{"compound": "hydroxylated monoclinic HfO2(-111), with 2.3 terminal OH, 2.3 bridging OH and 2.3 H2O per nm²", "system": "Cl atom (bonded to Mo) of intact adsorbed MoO2Cl2, coverage 0.76 per nm²", "method": "r2SCAN on r2SCAN+rVV10 geometries", "remark": "a bond of the surface opens", "ground-state QTAIM charge of Cl [e]": -0.50, "atoms-in-molecules (AIM) charge on Cl with the core vacancy present and its charge counted [e]": 0.11, "change in adsorbate Bader electron population from the ground state to the core-hole state (overestimates electron transfer)": 0.28}
{"compound": "bare (110)-oriented tantalum surface", "system": "Cl atom (bonded to 3 Ta of the surface) of the adsorbed product of the step BCl3 → BCl2* + Cl*, coverage 0.81 per nm²", "method": "r2SCAN on r2SCAN+rVV10 geometries", "remark": "the product may have lower forms", "ground-state QTAIM charge of Cl [e]": -0.71, "atoms-in-molecules (AIM) charge on Cl with the core vacancy present and its charge counted [e]": -0.16, "change in adsorbate Bader electron population from the ground state to the core-hole state (overestimates electron transfer)": 0.49}
{"compound": "Si(100)-(2×1), with one Cl on each dimer atom", "system": "surface Cl atom (bonded to Al of the adsorbate; 0.9 Å above the adsorbate-free surface's top heavy atom) beside reacted Al(NMe2)3 (turned into C6H18AlClN3 (with Cl from the slab, on Si)), coverage 0.85 per nm²", "method": "r2SCAN on r2SCAN+rVV10 geometries", "remark": "other products may be lower", "ground-state QTAIM charge of Cl [e]": -0.81, "atoms-in-molecules (AIM) charge on Cl with the core vacancy present and its charge counted [e]": -0.03}
{"compound": "bare TiN(100) surface", "system": "Cl atom (bonded to Ti of the surface) of reacted SiH3Cl (split into SiH3 (on N and Ti) and Cl (on Ti)), coverage 0.86 per nm²", "method": "r2SCAN on r2SCAN+rVV10 geometries", "remark": "other products may be lower", "ground-state QTAIM charge of Cl [e]": -0.73, "atoms-in-molecules (AIM) charge on Cl with the core vacancy present and its charge counted [e]": -0.04, "change in adsorbate Bader electron population from the ground state to the core-hole state (overestimates electron transfer)": 0.36}